the Si/Ti-terminated (210) face of TiSi with one platinum atom substituted at a top-layer silicon site (axes b < c < a) was studied in rev-vdW-DF2 (remark: this method missed its lab check on pure metals), where its substitution energy of Pt for Si relative to bulk Pt and bulk Si equals 0.58 eV and its energy change on moving the impurity to this site from an equivalent site 5.0 Å below the surface equals 0.10 eV. P on Ta's site in amorphous TaB2 (mean over sites) was studied in DFT-r2SCAN (remark: not checked against measurements; a learned potential made the glass), where its formation energy of the substitutional atom, bulk P and Ta references equals 3.33 eV. a single Sb-for-Al substitution in the terminating Al plane of NiAl(100) was studied in RPBE on rescaled rev-vdW-DF2 geometries (remark: the same calculation in rev-vdW-DF2 missed its lab check on pure metals; the clean slab may be magnetic; run without spin, though it may be magnetic; metastable, as the impurity lies lower away from the site), where its substitution energy E_sub with SbH₃ gas minus 3/2 H₂ as the Sb reservoir and solid Al as the Al reservoir equals -1.23 eV. Pd at one Si site 0.6 Å deep in the Si-terminated hexagonal MoSi₂(10-11) slab was studied in r2SCAN+rVV10 on rescaled rev-vdW-DF2 geometries (remark: the same calculation in rev-vdW-DF2 missed its lab check on pure metals), where its substitution energy of Pd for Si relative to bulk Pd and bulk Si equals 0.44 eV and its energy change on moving the impurity to this site from an equivalent site 4.5 Å below the surface equals -1.09 eV. a substitutional Rh atom in the top layer of Nb(110) was studied in RPBE on rescaled rev-vdW-DF2 geometries (remark: the same calculation in rev-vdW-DF2 missed its lab check on pure metals), where its substitution energy of Rh for Nb relative to bulk Rh and bulk Nb equals -1.25 eV and its energy change on moving the impurity to this site from an equivalent site 4.6 Å below the surface equals 0.08 eV. Mg_Mo in a-Mo₂C (mean over sites) was studied in PBEsol on r2SCAN geometries (remark: not checked against measurements; a learned potential made the glass), where its formation energy of the substitutional atom, bulk Mg and Mo references equals 0.84 eV. the MnP-type RhSi(011) slab with one Zr-for-Si substitution 4.2 Å from its Si-terminated surface (axes b < a < c) was studied in rev-vdW-DF2 (remark: this method missed its lab check on pure metals; a whole plane shifted sideways, so it may depend on the slab's size), where its substitution energy of Zr for Si relative to bulk Zr and bulk Si equals 1.26 eV. one Pd atom filling a single Pt vacancy 1.0 Å beneath the Si-terminated (011) facet of PtSi (axes b < a < c) was studied in BEEF-vdW on rescaled rev-vdW-DF2 geometries (remark: the same calculation in rev-vdW-DF2 missed its lab check on pure metals), where its substitution energy of Pd for Pt relative to bulk Pd and bulk Pt equals 0.30 eV and its energy change on moving the impurity to this site from an equivalent site 4.0 Å below the surface equals 0.08 eV. a single palladium atom substituted into the aluminum lattice 2.4 Å beneath the (111) face was studied in RPBE on rescaled rev-vdW-DF2 geometries (remark: the same calculation in rev-vdW-DF2 missed its lab check on pure metals), where its substitution energy of Pd for Al relative to bulk Pd and bulk Al equals -1.39 eV and its energy change on moving the impurity to this site from an equivalent site 4.7 Å below the surface equals 0.05 eV. Within r2SCAN+rVV10 on rescaled rev-vdW-DF2 geometries, Sn in place of one Si atom 0.3 Å below the Si-terminated C49-TiSi2(021) surface (axes a < c < b) (remark: the same calculation in rev-vdW-DF2 missed its lab check on pure metals; the real surface would probably be partly covered by its own adatoms) is found to have an E_f(Sn_Si) with μ_Sn from solid α-Sn and μ_Si from solid Si of -0.44 eV and an energy change on moving the impurity to this site from an equivalent site 5.1 Å below the surface of -1.72 eV. H in place of one Al atom 5.8 Å below the Al-terminated RuAl(100) surface (H sits at the side of the vacancy, whose formation is included) was studied in BEEF-vdW on rescaled rev-vdW-DF2 geometries (remark: the same calculation in rev-vdW-DF2 missed its lab check on pure metals), where its E_sub(H_Al), references ½ H₂ gas and solid Al equals 4.11 eV. Zr_Ta in ε-TaN(10-11) (N termination, site depth 3.3 Å) was studied in BEEF-vdW on rescaled rev-vdW-DF2 geometries (remark: the same calculation in rev-vdW-DF2 missed its lab check on pure metals), where its substitution energy of Zr for Ta relative to bulk Zr and bulk Ta equals -0.58 eV. the Ti₅Si₃(0001) slab with one Hf atom substituted at the Si site 5.1 Å below its Si/Ti-terminated surface was studied in RPBE on rescaled rev-vdW-DF2 geometries (remark: the same calculation in rev-vdW-DF2 missed its lab check on pure metals), where its substitution energy of Hf for Si relative to bulk Hf and bulk Si equals 3.82 eV. Ir replacing one Si atom in the outermost atomic layer of the Si-terminated (112) surface of tetragonal WSi₂ (Ir relaxes off the site) was studied in rev-vdW-DF2 (remark: this method missed its lab check on pure metals; metastable, as the impurity lies over 1 eV lower away from the site), where its substitution energy of Ir for Si relative to bulk Ir and bulk Si equals 1.06 eV and its energy change on moving the impurity to this site from an equivalent site 4.4 Å below the surface equals -1.23 eV. a single Nb_Si defect 0.4 Å beneath the Si-terminated TaSi₂(10-12) surface was studied in BEEF-vdW on rescaled rev-vdW-DF2 geometries (remark: the same calculation in rev-vdW-DF2 missed its lab check on pure metals), where its substitution energy of Nb for Si relative to bulk Nb and bulk Si equals 1.53 eV and its energy change on moving the impurity to this site from an equivalent site 4.2 Å below the surface equals -0.34 eV. Within PBEsol on r2SCAN geometries, Zn_Ta in a-Ta₄N (mean over sites) (remark: not checked against measurements; a learned potential made the glass) is found to have a formation energy of the substitutional atom, bulk Zn and Ta references of 0.93 eV. In_Ta in a-Ta₄₀W₃₅Si₂₅ (mean over sites) was studied in RPBE on r2SCAN geometries (remark: not checked against measurements; a learned potential made the glass; only 2 sites gave a value), where its formation energy of the substitutional atom, bulk In and Ta references equals 2.00 eV. Within rev-vdW-DF2, Pd in place of one Si atom 2.1 Å below the Ru/Si-terminated CsCl-type RuSi(110) surface (remark: this method missed its lab check on pure metals) is found to have a substitution energy of Pd for Si relative to bulk Pd and bulk Si of 2.13 eV and an energy change on moving the impurity to this site from an equivalent site 4.2 Å below the surface of -0.12 eV. Nb in place of one Co atom 3.8 Å below the Co/Si-terminated CoSi2(110) surface was studied in rev-vdW-DF2 (remark: this method missed its lab check on pure metals; metastable, as the impurity lies lower away from the site), where its formation energy of substitutional Nb on the Co site, referenced to solid Nb and ferromagnetic solid Co equals 2.30 eV. substitutional Mg at the Si site 3.3 Å below the Ni/Si-terminated NiSi(010) surface (axes b < a < c) was studied in BEEF-vdW on rescaled rev-vdW-DF2 geometries (remark: the same calculation in rev-vdW-DF2 missed its lab check on pure metals), where its substitution energy of Mg for Si relative to bulk Mg and bulk Si equals 0.54 eV and its energy change on moving the impurity to this site from an equivalent site 5.0 Å below the surface equals -0.18 eV. Within DFT-r2SCAN, Be_Ta in a-Cu₅₀Ta₅₀ (mean over sites) (remark: not checked against measurements; a learned potential made the glass; only 2 sites gave a value) is found to have a formation energy of the substitutional atom, bulk Be and Ta references of 0.57 eV. one Rh atom filling a single Ta vacancy 1.3 Å beneath the Al-terminated (110) facet of Al₃Ta was studied in BEEF-vdW on rescaled rev-vdW-DF2 geometries (remark: the same calculation in rev-vdW-DF2 missed its lab check on pure metals), where its substitution energy of Rh for Ta relative to bulk Rh and bulk Ta equals -0.30 eV and its energy change on moving the impurity to this site from an equivalent site 4.0 Å below the surface equals 0.15 eV. a single Sc_Si defect 4.6 Å beneath the Si-terminated NiSi₂(111) surface was studied in BEEF-vdW on rescaled rev-vdW-DF2 geometries (remark: the same calculation in rev-vdW-DF2 missed its lab check on pure metals), where its substitution energy of Sc for Si relative to bulk Sc and bulk Si equals -0.59 eV. a single iridium atom substituted into the tantalum lattice 4.6 Å beneath the (110) face was studied in rev-vdW-DF2 (remark: this method missed its lab check on pure metals), where its substitution energy of Ir for Ta relative to bulk Ir and bulk Ta equals -1.91 eV. H in place of one Co atom 4.3 Å below the Co/Si-terminated CoSi(100) surface (H sits at the side of the vacancy, whose formation is included) was studied in rev-vdW-DF2 (remark: this method missed its lab check on pure metals; the clean slab may be magnetic), where its substitution energy E_sub, H on Co site, μ_H = ½ μ(H₂, gas), μ_Co = μ(ferromagnetic bulk Co) equals 1.82 eV. Within BEEF-vdW on rescaled rev-vdW-DF2 geometries, a single Ga-for-Sc substitution in the terminating Sc plane of ScSi(010) (axes c < a < b) (remark: the same calculation in rev-vdW-DF2 missed its lab check on pure metals; run without spin, though it may be magnetic) is found to have a substitution energy E_sub with GaH₃ gas minus 3/2 H₂ as the Ga reservoir and solid Sc as the Sc reservoir of 0.42 eV. Pt_Ta in a-Ta₄N (mean over sites) was studied in PBEsol on r2SCAN geometries (remark: not checked against measurements; a learned potential made the glass), where its formation energy of the substitutional atom, bulk Pt and Ta references equals -0.12 eV. substitutional Rh at the Co site 2.1 Å below the Al/Co-terminated CoAl(110) surface was studied in r2SCAN+rVV10 on rescaled rev-vdW-DF2 geometries (remark: the same calculation in rev-vdW-DF2 missed its lab check on pure metals; the slab may have a lower magnetic state), where its formation energy of substitutional Rh on the Co site, referenced to solid Rh and ferromagnetic solid Co equals -1.03 eV and its energy change on moving the impurity to this site from an equivalent site 4.1 Å below the surface equals -0.04 eV. Within rev-vdW-DF2, Zr in place of one Mo atom in the top plane of the stepped Mo(321) surface (remark: this method missed its lab check on pure metals) is found to have a substitution energy of Zr for Mo relative to bulk Zr and bulk Mo of -1.12 eV and an energy change on moving the impurity to this site from an equivalent site 4.0 Å below the surface of -0.91 eV. Nb on Ru's site in amorphous Ru80P20 (mean over sites) was studied in PBEsol on r2SCAN geometries (remark: not checked against measurements; a learned potential made the glass), where its formation energy of the substitutional atom, bulk Nb and Ru references equals -1.16 eV. Within DFT-r2SCAN, Ga_Cu in a-Cu₅₀Zr₅₀ (mean over sites) (remark: not checked against measurements; a learned potential made the glass) is found to have a formation energy of the substitutional atom, bulk Ga and Cu references of -0.85 eV. Within RPBE on r2SCAN geometries, Zr on Ni's site in amorphous Ni60Nb40 (mean over sites) (remark: not checked against measurements; a learned potential made the glass; only 2 sites gave a value) is found to have a formation energy of the substitutional atom, bulk Zr and Ni references of 0.99 eV.